| Formula | Case | Method | Remark | ⁶⁷Zn quadrupole coupling constant (C_Q) [MHz] | η (EFG) |
|---|---|---|---|---|---|
| amorphous gallium zinc oxide with an atomic Ga:Zn ratio of 1:5 | Zn atom (bonded to 4 O; 3.09 Å from the defect) at interstitial H (charge +1; as a hydroxyl; nearest metals Zn at 2.4 Å, Ga at 2.5 Å, Zn at 2.6 Å, Ga at 2.6 Å and Zn at 2.8 Å) | r2SCAN meta-GGA | such values missed their lab check; a learned potential made the glass | -11.8 | 0.47 |